Computed values

[HSE06 hybrid DFT] WTa₂ZrC₄ [I-4m2], (100) surface, 6.7 Å film: work function Φ = 3.2 eV
[revTPSS] NbCoGe [F-43m]: me* = 1.60 m_e
[AM05] CuNi₃Pt₁₂ [P4/mmm], Ag at the Pt position (site 3 of 5), 4.17% Ag: average DOS within approximately ±0.4 eV of the Fermi level = 1.337 states/eV per atom, spin polarization P close to the Fermi level = -19.33 %, maximum spin magnetic moment on a single atom = 0.604 μB
[BEEF-vdW] LaYBi [P4/nmm], (100) surface, 11.5 Å film: work function Φ = 3.3 eV
[AM05] A15 PtMo₃: average DOS within approximately ±0.4 eV of the Fermi level = 0.954 states/eV per atom, GH = 97.66 GPa, Hill-averaged Young's modulus = 264.0 GPa, C11 = 546.0 GPa, C12 = 172.4 GPa, C44 = 61.30 GPa
[BEEF-vdW] Ga₂Y₄O [I4/mmm]: average DOS within approximately ±0.2 eV of the Fermi level = 0.516 states/eV per atom
[TM] PbCO2Cl [C2/m], P substituting for C, 1 in 8 (remark: doubtful: it includes the strain energy of another functional's geometry): substitutional energy = 0.1 eV
[optB88-vdW] Cu2GaAl3 [P-4m2], neutral Al vacancy (site 3 of 3), 48-atom cell: average DOS within approximately ±0.4 eV of the Fermi level = 0.339 states/eV per atom
[DFT (PBEsol)] Al₄Co₅Cr [P4/mmm], (101) surface, 11.1 Å film: work function Φ = 4.2 eV
[HSE06 hybrid DFT] Ga₃CoLa₃Ge₂ [P-62m], (10-10) surface, 6.2 Å film (remark: doubtful): work function Φ = 3.0 eV
[GAM] ZnWO4 [P21/c], (010) surface, 9.3 Å film: conduction band minimum below the vacuum level = 4.3 eV
[DFT-LDA] PoHgSe₂ [C2/m], freestanding sheet, 4 layers: conduction band minimum below the vacuum level = 4.8 eV